Simulation summary

At the rev-vdW-DF2 level, the Ta(HCl)NCl adsorbate on an ε-TaN(101̄1) slab with N termination (remark: some starts fell apart, so it may be short-lived) shows a d(Ta–N) in the adsorbate of 1.96 angstrom.